Simulation summary

Ge2La6PTe3 (C2/m) was studied in r2SCAN+rVV10, where its tellurium 5p density of states at the Fermi energy per eV per tellurium atom equals 0.047.
Within r²SCAN, Ti2AgC (R-3m) is found to have a V_zz at the C nucleus of 0.18 ×10²¹ V/m² and a C quadrupolar asymmetry parameter η_Q of 0.00.